Computed values

1T-TiSe₂ | PBE+D3(BJ) | resistivity times mean free path, ρλ (in the basal plane) 25.14 10⁻¹⁶ Ω m² | resistivity times mean free path, ρλ (along c) 50.23 10⁻¹⁶ Ω m²
GaLi₂PTe in P4/mmm, No. 123 | revPBE+SOC | computed band gap 0.00 eV